Fe on Mg's site in Bi6MgO8(SO4)2 (space group C2) was studied in r²SCAN with HSE06 band edges, where its zero-phonon line energy E_ZPL for capture of a hole by the defect with charge 0 equals 2.43 eV, its lattice relaxation energy for hole capture by the 0 charge state equals 0.97 eV, its average vibrational quantum for hole capture by a center of charge 0 equals 69 meV, its lower bound to the Huang-Rhys S factor for hole capture at a centre in charge state 0 equals 14.2, its classical energy barrier for hole capture by multiphonon emission at charge 0 equals 0.55 eV and its PL band maximum ħω_max for radiative capture of a VBM hole in charge state 0 equals 1.46 eV. Within r²SCAN, a (100)-oriented Ag1 S4 Sn2 Y1 surface (space group P2/m, No. 10) (top layer half a plane of AgSn, then 2 S) is found to have a surface energy of 0.22 J/m2. Within r²SCAN+rVV10 with HSE06 band edges, a N substitutional on P in P8 Sr5 (space group C2/m, No. 12) (Wyckoff position 4i (0.29, 0, 0.74), at the chemical potential limit that most favours the defect) is found to have a formation energy (charge 0, Fermi level at VBM) of 1.23 eV, a formation energy (charge -1, Fermi level at VBM) of 3.73 eV and a formation energy (charge -2, Fermi level at VBM) of 5.48 eV. Within r²SCAN+rVV10, a (-111)-oriented C24H26Cd2N4O10 surface (space group P-1, No. 2) (top layer H, then 2 H, from the bulk band edges) is found to have an electron affinity of 2.59 eV. Within r²SCAN+rVV10, Bi3 S4 (space group R-3m, No. 166) is found to have a layer strain upon isolation from the bulk of -0.3 %, an interlayer spacing in the crystal of 12.12 Å and a min. interlayer contact length of 3.61 Å. An electron trapped by its own lattice distortion in double perovskite Ba2DySbO6 was studied in r²SCAN, where its EST equals 0.63 eV, its trap level below the conduction band edge equals 2.11 eV and its distortion energy E_dist equals 1.48 eV. Within r²SCAN+rVV10 with HSE06 band edges, the P self-interstitial in ordered InAs0.75P0.25 (space group P-43m, No. 215) is found to have an unpaired electron count at charge +1 of 0.00 and an unpaired electron count at charge 0 of 1. Within HSE06, a Cl substitutional on O in CaB5O8(OH)·H2O (space group P2_1/c, No. 14) (atomic position 4e: 0.47, 0.59, 0.74) is found to have a trap level Et − Ev (+/-) of 4.64 eV and a trap depth Ec − Et (+/-) of 2.69 eV. Within r²SCAN, the Si-Ba pair (Si_Hf–Ba_Hf) in monoclinic HfO2 (remark: the host may rearrange around Ba_Hf–Si_Hf(0)) is found to have a trap level Et − Ev (0/2-) of 1.12 eV. C on O's site next to interstitial Cu in α-Al2O3 (space group R-3c) was studied in HSE06 (remark: C_O–Cu_i(+8) may not be converged; a level of C_O–Cu_i may be missing; shallow levels aren't counted), where its highest stable charge state equals 8 e. Within HSE06, a Nb substitutional on Zr in ordered Hf0.875Zr0.125O2 (space group P1, No. 1) is found to have a trap level Et − Ev (+/0) of 3.57 eV, a trap depth Ec − Et (+/0) of 2.33 eV, a trap level Et − Ev (0/-) of 4.19 eV and a trap depth Ec − Et (0/-) of 1.71 eV. Within r²SCAN with HSE06 band edges, a vacant O site in ordered Mg0.25Zn0.75O (space group Pmn2_1, No. 31) (Wyckoff position 2a (0, 0.17, 0.62)) (remark: further charges may be stable) is found to have a zero-phonon line energy E_ZPL for capture of a hole by the defect with charge 0 of 1.75 eV, a lattice relaxation energy for hole capture by the 0 charge state of 0.97 eV, an average vibrational quantum for hole capture by a center of charge 0 of 31 meV, a lower bound to the Huang-Rhys S factor for hole capture at a centre in charge state 0 of 31.5, a classical energy barrier for hole capture by multiphonon emission at charge 0 of 0.16 eV and a PL band maximum ħω_max for radiative capture of a VBM hole in charge state 0 of 0.78 eV. A disordered solid solution of Zn0.375Cd0.625GeP2 (space group I-42d, No. 122) was studied in HSE06, where its gap from the valence-band maximum to the conduction-band edge at zone-boundary k = (0.5, 0.5, 0) equals 1.93 eV and its conduction band edge near k = (0.14, 0, 1) relative to the VBM equals 1.98 eV. a (110)-oriented La1 Ni1 O4 surface (space group P-1, No. 2) (top layer O, then O and LaNi, from the bulk band edges) was studied in r²SCAN+U, where its VBM depth below vacuum equals 5.38 eV. Within HSE06, the Si-Al pair (Si_C–Al_Si) in 4H-SiC (remark: Al_Si–Si_C(+4) may not be converged) is found to have a pair binding energy (isolated defects minus complex) for (Al_Si–Si_C)^•••• formed from Al_Si^× + Si_C^• + 3 h⁺ of 1.65 eV. Within HSE06, the Bi self-interstitial in Ag1 Bi3 O10 P2 (space group P1, No. 1) is found to have a trap level Et − Ev (3+/+) of 2.21 eV and a trap depth Ec − Et (3+/+) of 1.51 eV. a (103)-oriented Cu2 Er1 Si2 surface (space group I4/mmm, No. 139) (top layer Cu, then Si) was studied in r²SCAN, where its surface energy equals 1.45 J/m2. A vacant Cd site in Cd1 Cu2 Ge1 S3 Te1 (space group Cm, No. 8) was studied in HSE06, where its trap level Et − Ev (0/2-) equals 0.32 eV and its trap depth Ec − Et (0/2-) equals 0.88 eV. a (101)-oriented Gd1 O4 V1 surface (space group I4_1/a, No. 88) (top layer Gd, then O) was studied in r²SCAN, where its local moment on the gadolinium atoms nearest the surface equals 6.81 μB. Within r²SCAN with HSE06 band edges, the Mg self-interstitial in Ge2 Mg1 O5 (space group P-1, No. 2) (in the growth environment that most promotes this defect) (remark: further charges may be stable) is found to have a defect formation enthalpy with the Fermi energy at midgap of 1.60 eV. The (0001) surface of CsNdTe2 (space group R-3m) (ending in half a plane of Cs over Te, from the bulk band edges) was studied in HSE06 (remark: 4f levels left out), where its VBM depth below vacuum equals 2.07 eV. Within HSE06, H at an interstitial site in Al1 Ga1 O3 (space group Pna2_1, No. 33) is found to have a trap level Et − Ev (+/-) of 4.80 eV and a trap depth Ec − Et (+/-) of 0.48 eV. Within r²SCAN+rVV10, a self-trapped hole (STH) in O7 S1 Te2 (space group Pmn2_1, No. 31) (remark: The perfect crystal gains by a distortion that a defect or a carrier set off in another calculation, so it is probably unstable at 0 K, and these numbers are for the undistorted form) is found to have an EST of 0.44 eV, a height of the level above the top of the valence band of 1.58 eV and a distortion energy E_dist of 1.14 eV. Within HSE06, a (100)-oriented As1 Ir1 S4 surface (space group C2/m, No. 12) (top layer S, then S and IrAs, from the bulk band edges) is found to have a VBM depth below vacuum of 6.39 eV. A N substitutional on S in Na1 S2 (space group I-42d, No. 122) (atomic position 16e: 0.12, 0.65, 0.65) was studied in r²SCAN with HSE06 band edges, where its unpaired electron count at charge +1 equals 0.00, its unpaired electron count at charge 0 equals 1 and its unpaired electron count at charge -1 equals 0.00. Within r²SCAN, Cu in dilute solid solution in Al2 C1 Ta3 (space group P4_132, No. 213) (remark: it replaces Al) is found to have a dissolution enthalpy under solute-saturated conditions of 0.56 eV and a volume change of the host lattice of -2.0 Å³ per solute atom. a (100)-oriented Co2 Ga1 Y6 surface (space group Immm, No. 71) (top layer Y, then Y and Y2Co2Ga) was studied in r²SCAN, where its outward shift δz of outer Y atoms with respect to mid-slab equals -0.40 Å. The vacancy-Ti pair (Va_Hf–Ti_Hf) in zircon-type HfSiO4 was studied in HSE06 (remark: the host may rearrange around Ti_Hf–v_Hf(+2)), where its net magnetic moment of the defect with charge +2 equals 2 μB. A Mg-on-La antisite in Bi3 La1 Mg3 (space group R-3, No. 148) was studied in HSE06, where its trap level Et − Ev (0/-) equals 0.01 eV and its trap depth Ec − Et (0/-) equals 1.03 eV. Within HSE06, a random alloy of PdS1.5Se0.5 (space group Pbca) is found to have a calculated minimum direct band gap over the sampled k-points of 1.60 eV and a calculated band-gap bowing of -0.29 eV. a (100)-oriented Bi6 In2 Sr5 surface (space group Pbam, No. 55) (top layer Bi (out of SrBi), then Sr (out of SrBi2), In, Sr, Bi, SrBi, 2 Bi (out of SrBi2), Sr (out of SrBi) and In) was studied in r²SCAN+rVV10, where its surface energy equals 0.64 J/m2. Within r²SCAN with HSE06 band edges, Se on Zn's site in MgZn7Se8 (space group F-43m) (site 4b at 0.5 0.5 0.5) is found to have a ZPL position for electron capture by a center of charge +1 of 1.78 eV, a relaxation energy E_rel (electron capture, initial charge +1) of 0.42 eV, a mean energy of the phonons coupled to electron capture by a center of charge +1 of 22 meV, a lower bound to the Huang-Rhys S factor for electron capture at a centre in charge state +1 of 19.0, a classical barrier for electron capture by multiphonon emission at a center of charge +1 of 1.13 eV and an emission peak energy for radiative electron capture in charge state +1 of 1.37 eV.